Simulation summary

interstitial oxygen near the SiO₂/Si(111) heterointerface, on the amorphous SiO₂ side of interface 1 at 2.9 Å, 1 O + 1 Si neighbours in the 0 state and 2 Si in the -2 state | HSE06 (remark: one site in one model; a metastable level; this method missed its lab check) | 0/-1 CTL with respect to the VBM of Si 0.60 eV | Ec − E(0/-1), Si 0.52 eV | Fermi level above the amorphous SiO₂ VBM at which charge states 0 and -1 have equal formation energy 4.14 eV | energy from the 0/-1 transition level up to the amorphous SiO₂ CBM 3.34 eV